r2SCAN+rVV10 predicts that a Ru atom (bonded to 4 O) of intact adsorbed RuO4 on fluorinated (-111) face of monoclinic-phase HfO$_2$ carrying 18.3 fluorine atoms per square nanometer (coverage 0.76 × 10¹⁴ cm⁻²) (remark: the surface is metastable, as it has a lower form; a bond of the surface opens) has a smallest bonded Ru–O distance of 1.67 Å, a Ru-O bond length (max) of 1.72 Å and a height h above the top non-H atom of the adsorbate-free slab of 1.5 Å.
r2SCAN+rVV10 predicts that a Ru atom (bonded to 4 O, and to Ni of the surface) of intact adsorbed RuO4 on clean NiSi(010) slab (Miller indices referred to the Pnma cell with b shortest) (coverage 0.89 × 10¹⁴ cm⁻²) (remark: the thin slab distorts; the surface is metastable, as it has a lower form; partly dissociated, with a bond stretched by over 18%; at best metastable, as a reacted form is lower) has a smallest bonded Ru–O distance of 1.79 Å, a Ru-O bond length (max) of 2.08 Å, a distance from adsorbate Ru to the bonded surface Ni atom of 2.76 Å and a height h above the top non-H atom of the adsorbate-free slab of 1.5 Å.
r2SCAN+rVV10 predicts that a Ru atom (bonded to 4 O, and to Ru of the surface) of intact adsorbed RuO4 on bare Ru(0001) (coverage 0.99 per nm²) (remark: partly dissociated, with a bond stretched by over 18%; at best metastable, as a reacted form is lower) has a smallest bonded Ru–O distance of 1.67 Å, a Ru-O bond length (max) of 2.13 Å, a Ru–Ru bond length to the surface of 2.41 Å and a height h above the top non-H atom of the adsorbate-free slab of 2.1 Å.
r2SCAN+rVV10 gives a Ru atom (in O3Ru; bonded to 3 O, and to Si of the surface) of reacted RuO4 (split into O2Ru (on Si) and 2 × O (on Si)) on Si(100)-(2×1) with every dimer capped by one OH and one H, the OH groups aligned on one side of the row (coverage 0.85 × 10¹⁴ cm⁻²) (remark: other products may be lower) a smallest bonded Ru–O distance of 2.06 Å, a Ru-O bond length (max) of 2.20 Å, a distance from adsorbate Ru to the bonded surface Si atom of 2.27 Å and a height h above the top non-H atom of the adsorbate-free slab of -2.0 Å.